Computed values

Formula; Symmetry; Theory; Formation energy from the elements [eV/atom]
güggenite (Cu2MgO3); -; GGA-PBEsol; -1.27
ordered Mg0.2Hg0.8Se; I-4; MACE-MPA-0 (machine-learned potential); -0.41